Computed values

With r2SCAN, we obtain for the Zn2Si2Sb3P (110) surface (space group C2) (remark: may be polar) a specific surface energy of 0.74 J m-2. Calculations on the ThNi5 (30-31) surface (space group P6/mmm) with r2SCAN yield a specific surface energy of 2.15 J m-2. With PBEsol, we obtain for the (0001) surface of Cu5Ge (space group R32) a specific surface energy of 1.35 J m-2. Calculations on the CsSnS3 (11-1) surface (space group P-1) with r2SCAN yield a specific surface energy of 0.19 J m-2. Calculations on the Zr2TcCo (211) surface (space group Fm-3m) with r2SCAN yield a specific surface energy of 2.46 J m-2. With r2SCAN+rVV10, we obtain for the MgZnSn2As4 (103) surface (space group I-4) a specific surface energy of 0.85 J m-2. With PBEsol, we obtain for the TiNb2B4 (114) surface (space group Immm) a specific surface energy of 3.49 J m-2. Calculations on the Pd3Al (100) surface (space group Pm-3m) with r2SCAN yield a specific surface energy of 1.59 J m-2. Calculations on the Sc2InSe (20-21) surface (space group P63/mmc) with r2SCAN+rVV10 yield a specific surface energy of 1.02 J m-2. Calculations on the Mn5Si (101) surface (space group C2/m) with r2SCAN yield a specific surface energy of 1.64 J m-2. With r2SCAN, we obtain for the (11-26) surface of PmAg3Te3 (space group R-3) a specific surface energy of 0.34 J m-2. Calculations on the Co4Be3Ge (210) surface (space group P4/mmm) (spin polarization neglected) with r2SCAN+rVV10 yield a specific surface energy of 3.24 J m-2. With r2SCAN+rVV10, we obtain for the BaGa2Se4 (011) surface (space group Cccm) a specific surface energy of 0.37 J m-2. With r2SCAN, we obtain for the (213) surface of SrNiSn3 (space group I4mm) (no spin) a specific surface energy of 0.73 J m-2. With r2SCAN, we obtain for the Pb2TeS (10-14) surface (space group R-3m) a specific surface energy of 0.22 J m-2. Calculations on the Cu2Ga2TeS3 (001) surface (space group C2) with r2SCAN yield a specific surface energy of 0.47 J m-2.